an isolated pair of neutral Ne and Al atoms, lowest electronic state found, head-on collision, by centre-of-mass energy; scalar-relativistic r2SCAN (remark: not checked against measurements); distance of closest approach (at 1000 eV) 0.3343 Å; distance of closest approach (at 3000 eV) 0.2021 Å
two-atom system of uncharged C and Cl in free space, lowest-energy state found, zero impact parameter, as a function of c.m. collision energy; scalar-relativistic MP2 (remark: not checked against measurements); distance of closest approach (at 1 eV) 1.229 Å; distance of closest approach (at 3 eV) 1.184 Å; distance of closest approach (at 10 eV) 1.082 Å; distance of closest approach (at 30 eV) 0.935 Å; distance of closest approach (at 100 eV) 0.727 Å; distance of closest approach (at 300 eV) 0.4949 Å
an isolated pair of neutral As and Ru atoms, lowest electronic state found, head-on collision, by centre-of-mass energy; scalar-relativistic MP2 (remark: not checked against measurements); distance of closest approach (at 1 eV) 1.688 Å; distance of closest approach (at 3 eV) 1.637 Å; distance of closest approach (at 30 eV) 1.335 Å; distance of closest approach (at 100 eV) 1.100 Å; distance of closest approach (at 300 eV) 0.865 Å; distance of closest approach (at 1000 eV) 0.625 Å
two-atom system of uncharged V and Au in free space, lowest-energy state found, zero impact parameter, as a function of c.m. collision energy; scalar-relativistic MP2 (remark: not checked against measurements; less sure, as one determinant describes the pair poorly); distance of closest approach (at 10 eV) 1.567 Å
an isolated pair of neutral B and Sn atoms, lowest electronic state found, head-on collision, by centre-of-mass energy; scalar-relativistic CCSD(T) (remark: not checked against measurements); distance of closest approach (at 1000 eV) 0.399 Å; distance of closest approach (at 3000 eV) 0.2528 Å
an isolated pair of neutral Cd and Pt atoms, lowest electronic state found, head-on collision, by centre-of-mass energy; scalar-relativistic MP2 (remark: not checked against measurements); distance of closest approach (at 300 eV) 0.996 Å
an isolated pair of neutral Mn and Ga atoms, lowest electronic state found, head-on collision, by centre-of-mass energy; scalar-relativistic MP2 (remark: not checked against measurements); distance of closest approach (at 1 eV) 2.123 Å; distance of closest approach (at 3 eV) 1.857 Å; distance of closest approach (at 10 eV) 1.536 Å; distance of closest approach (at 100 eV) 0.982 Å; distance of closest approach (at 300 eV) 0.754 Å; distance of closest approach (at 1000 eV) 0.532 Å
two-atom system of uncharged N and Ag in free space, lowest-energy state found, zero impact parameter, as a function of c.m. collision energy; scalar-relativistic CCSD(T) (remark: not checked against measurements); distance of closest approach (at 1 eV) 1.606 Å; distance of closest approach (at 3 eV) 1.488 Å; distance of closest approach (at 10 eV) 1.293 Å; distance of closest approach (at 30 eV) 1.080 Å; distance of closest approach (at 100 eV) 0.836 Å; distance of closest approach (at 300 eV) 0.637 Å
two-atom system of uncharged Ni and Ge in free space, lowest-energy state found, zero impact parameter, as a function of c.m. collision energy; scalar-relativistic PBE0 (remark: not checked against measurements); distance of closest approach (at 1 eV) 1.659 Å; distance of closest approach (at 3 eV) 1.577 Å; distance of closest approach (at 10 eV) 1.420 Å; distance of closest approach (at 30 eV) 1.224 Å; distance of closest approach (at 100 eV) 0.992 Å; distance of closest approach (at 300 eV) 0.778 Å
an isolated pair of neutral C and Ni atoms, lowest electronic state found, head-on collision, by centre-of-mass energy; scalar-relativistic Hartree-Fock (remark: not checked against measurements); distance of closest approach (at 10 eV) 1.161 Å; distance of closest approach (at 30 eV) 0.913 Å; distance of closest approach (at 100 eV) 0.695 Å; distance of closest approach (at 300 eV) 0.525 Å; distance of closest approach (at 1000 eV) 0.3421 Å; distance of closest approach (at 3000 eV) 0.2119 Å
an isolated pair of neutral F and Y atoms, lowest electronic state found, head-on collision, by centre-of-mass energy; scalar-relativistic MP2 (remark: not checked against measurements); distance of closest approach (at 1000 eV) 0.4468 Å; distance of closest approach (at 3000 eV) 0.2918 Å
two-atom system of uncharged Ni and Os in free space, lowest-energy state found, zero impact parameter, as a function of c.m. collision energy; scalar-relativistic PBE0 (remark: not checked against measurements); distance of closest approach (at 300 eV) 0.857 Å; distance of closest approach (at 1000 eV) 0.649 Å; distance of closest approach (at 3000 eV) 0.4753 Å